First-principles data

1. a-SiO2 slab with 4.1 surface OH per nm², reaction O-[C3H9Si]* + Hf(NEtMe)4 → O-Hf(NEtMe)3* + [C3H9Si]NEtMe (Hf(NEtMe)4 = tetrakis(ethylmethylamido)hafnium) at a full inhibitor layer of (dimethylamino)trimethylsilane (bound by SiMe3(NMe2) + H* → SiC3H9* + C2H7N; 2.8 per nm²), less one molecule per cell,, surface cell area 1.45 nm², p = 10 Pa: transition-state theory on r²SCAN+rVV10 (remark: not checked against measurements; one patch of a glass that a learned potential made; the slab has a lower form; with estimated vibrations) log10 of the first-order pre-exponential factor for reaction of the adsorbed species in s⁻¹ at 250 °C 8.7, log10 of the rate constant from the adsorbed state in s⁻¹ at 250 °C -12.9
2. pristine W(110), reaction Hf(NEtMe)4 → Hf(NEtMe)3* + NEtMe* (Hf(NEtMe)4 = tetrakis(ethylmethylamido)hafnium) at a full inhibitor layer of pyridine (bound by pyridine → C5H4N* + ½ H2; 4.7 per nm²), surface cell area 1.48 nm², p = 10 Pa: transition-state theory on r²SCAN+rVV10 (remark: not checked against measurements; from a constrained structure, not a true saddle; the inhibitors move aside, over an unknown barrier; with estimated vibrations) log10 of the first-order pre-exponential factor for reaction of the adsorbed species in s⁻¹ at 250 °C 9.6, log10 of the rate constant from the adsorbed state in s⁻¹ at 250 °C -40.2
3. pristine Cu(111), reaction HfCp(NMe2)3 → Hf(C5H5)(NMe2)2* + NMe2* (HfCp(NMe2)3 = (cyclopentadienyl)tris(dimethylamido)hafnium) at a full inhibitor layer of 1-octanethiol (bound by OctSH → C8H17S* + ½ H2; 6.1 per nm²), less one molecule per cell,, surface cell area 1.48 nm², p = 10 Pa: transition-state theory on r²SCAN+rVV10 (remark: not checked against measurements; a lower path may exist; a surface atom is drawn up, over an unknown barrier; an inhibitor lifts off the surface, over an unknown barrier; from a constrained structure, not a true saddle; includes a rearrangement of the surface; the inhibitors move aside, over an unknown barrier; with estimated vibrations) log10 of the first-order pre-exponential factor for reaction of the adsorbed species in s⁻¹ at 250 °C 9.8, log10 of the rate constant from the adsorbed state in s⁻¹ at 250 °C -57.0
4. pristine Ru(0001), reaction [C5HF6O2]* + HfCl4 → Cl* + [C5HF6O2]HfCl3* at a full inhibitor layer of hexafluoroacetylacetone (enol) (bound by Hhfac → C5HO2F6* + ½ H2; 2.5 per nm²), surface cell area 1.57 nm², p = 10 Pa: transition-state theory on r²SCAN+rVV10 (remark: not checked against measurements; from a constrained structure, not a true saddle; the top may be a constrained point on the way into the layer; with estimated vibrations) log10 of the first-order pre-exponential factor for reaction of the adsorbed species in s⁻¹ at 250 °C 12.1, log10 of the rate constant from the adsorbed state in s⁻¹ at 250 °C 5.2
5. a-Al2O3 slab with 7.2 surface OH per nm², reaction [C4H4N]* + MoCl5 → Cl* + [C4H4N]MoCl4 at a full inhibitor layer of pyrrole (bound by pyrrole + OH* → C4H4N* + H2O; 2.7 per nm²), surface cell area 1.11 nm², p = 10 Pa: transition-state theory on r²SCAN+rVV10 (remark: not checked against measurements; from a constrained structure, not a true saddle; one patch of a glass that a learned potential made; the slab has a lower form; with estimated vibrations) log10 of the first-order pre-exponential factor for reaction of the adsorbed species in s⁻¹ at 400 °C 13.2, log10 of the rate constant from the adsorbed state in s⁻¹ at 400 °C -0.3
6. pristine Co(0001), reaction Hf(NMe2)4 → C8H23HfN4* + H* (by C-H scission; Hf(NMe2)4 = tetrakis(dimethylamido)hafnium) at a full inhibitor layer of aniline (bound by aniline → C6H6N* + ½ H2; 2.0 per nm²), less one molecule per cell,, surface cell area 1.47 nm², p = 10 Pa: transition-state theory on r²SCAN+rVV10 (remark: not checked against measurements; with estimated vibrations) log10 of the first-order pre-exponential factor for reaction of the adsorbed species in s⁻¹ at 250 °C 9.9, log10 of the rate constant from the adsorbed state in s⁻¹ at 250 °C 3.6
7. β-Si3N4(0001) slab carrying 6.0 OH and 6.0 NH surface groups per nm², reaction N-H* + Hf(NMe2)4 → N-Hf(NMe2)3* + HNMe2 (Hf(NMe2)4 = tetrakis(dimethylamido)hafnium) at a full inhibitor layer of (dimethylamino)trimethylsilane (bound by SiMe3(NMe2) + H* → SiC3H9* + C2H7N; 2.0 per nm²), surface cell area 1.50 nm², p = 10 Pa: transition-state theory on r²SCAN+rVV10 (remark: not checked against measurements; from a constrained structure, not a true saddle; the slab has a lower form; with estimated vibrations) log10 of the first-order pre-exponential factor for reaction of the adsorbed species in s⁻¹ at 250 °C 12.4, log10 of the rate constant from the adsorbed state in s⁻¹ at 250 °C -42.2
8. pristine Mo(110), reaction [C4H9S]* + Mo(CO)6 → [C4H9S]Mo(CO)5* + CO at a full inhibitor layer of butanethiol (bound by BuSH → C4H9S* + ½ H2; 5.9 per nm²), less one molecule per cell,, surface cell area 1.54 nm², p = 10 Pa: transition-state theory on r²SCAN+rVV10 (remark: not checked against measurements; from a constrained structure, not a true saddle; with estimated vibrations) log10 of the first-order pre-exponential factor for reaction of the adsorbed species in s⁻¹ at 250 °C 9.0, log10 of the rate constant from the adsorbed state in s⁻¹ at 250 °C -13.5
9. hydroxylated monoclinic ZrO2(-111), with 4.5 bridging OH per nm², reaction MoO2Br2 → MoO2Br* + Br*, 1.33 nm² cell, gas at 10 Pa: transition-state theory on r²SCAN+rVV10 (remark: this method missed its lab check on sticking probabilities; an approximate top, which may be no true saddle; an unconfirmed saddle; includes a rearrangement of the surface; the adsorbed molecule has a nearly broken bond; with estimated vibrations) log10 of the first-order pre-exponential factor for reaction of the adsorbed species in s⁻¹ at 250 °C 12.0, log10 of the rate constant from the adsorbed state in s⁻¹ at 250 °C 11.4
10. Cu2O(100) with a bridging OH density of 5.6 nm⁻², as a model of the native oxide on Cu, reaction WCl5 → WCl4* + Cl* (with one of the surface's O pulled off it and onto the W, so that the unit has no bond to the surface), surface cell area 1.43 nm², p = 10 Pa: transition-state theory on r²SCAN+rVV10 (remark: this method missed its lab check on sticking probabilities; a lower path may exist; a lower, reacted state exists; an electron probably moves on adsorption; includes a rearrangement of the surface) log10 of the first-order pre-exponential factor for reaction of the adsorbed species in s⁻¹ at 250 °C 12.7, log10 of the rate constant from the adsorbed state in s⁻¹ at 250 °C 8.6
11. amorphous HfO2 with 6.7 OH per nm², reaction MoCl5 → MoCl4* + Cl* at a full inhibitor layer of aniline (bound by aniline + OH* → C6H6N* + H2O; 4.2 per nm²), less one molecule per cell,, 1.19 nm² cell, gas at 10 Pa: transition-state theory on r²SCAN+rVV10 (remark: not checked against measurements; from a constrained structure, not a true saddle; one patch of a glass that a learned potential made; with estimated vibrations) log10 of the first-order pre-exponential factor for reaction of the adsorbed species in s⁻¹ at 400 °C 13.5, log10 of the rate constant from the adsorbed state in s⁻¹ at 400 °C 8.4
12. bare TiN(100), reaction SiPh(OMe)3 → C9H13O3Si* + H* (by C-H scission, with the H going to the surface's N; SiPh(OMe)3 = trimethoxy(phenyl)silane), 1.16 nm² cell, gas at 10 Pa: transition-state theory on r²SCAN+rVV10 (remark: this method missed its lab check on sticking probabilities; crowded by its periodic images; with estimated vibrations) log10 of the first-order pre-exponential factor for reaction of the adsorbed species in s⁻¹ at 250 °C 13.5, log10 of the rate constant from the adsorbed state in s⁻¹ at 250 °C 1.0
13. H-terminated Si(100)-(2×1), one H per surface dimer atom, reaction GeCl4 → GeCl3* + Cl* (opening one of the surface's Si-Si bonds), surface cell area 1.18 nm², p = 10 Pa: transition-state theory on r²SCAN+rVV10 (remark: this method missed its lab check on sticking probabilities; from a constrained structure, not a true saddle; with estimated vibrations) log10 of the first-order pre-exponential factor for reaction of the adsorbed species in s⁻¹ at 250 °C 12.5, log10 of the rate constant from the adsorbed state in s⁻¹ at 250 °C -3.4
14. a-TiO2 slab with 4.1 surface OH per nm², reaction [C2H5O]* + MoCl5 → Cl* + [C2H5O]MoCl4 at a full inhibitor layer of ethanol (bound by EtOH + OH* → C2H5O* + H2O; 4.1 per nm²), surface cell area 1.46 nm², p = 10 Pa: transition-state theory on r²SCAN+rVV10 (remark: not checked against measurements; from a constrained structure, not a true saddle; one patch of a glass that a learned potential made; the constraint may raise the top; the products lie above the transition state; with estimated vibrations) log10 of the first-order pre-exponential factor for reaction of the adsorbed species in s⁻¹ at 400 °C 13.2
15. amorphous Ta2O5 with 4.7 OH per nm², reaction MoOCl4 → MoOCl3* + Cl* (with one of the surface's O pulled off it and onto the Mo), 1.27 nm² cell, gas at 10 Pa: transition-state theory on r²SCAN+rVV10 (remark: this method missed its lab check on sticking probabilities; a lower path may exist; includes a surface proton's move; one patch of a glass that a learned potential made; the slab has a lower form; with estimated vibrations) log10 of the first-order pre-exponential factor for reaction of the adsorbed species in s⁻¹ at 250 °C 12.2, log10 of the rate constant from the adsorbed state in s⁻¹ at 250 °C 8.5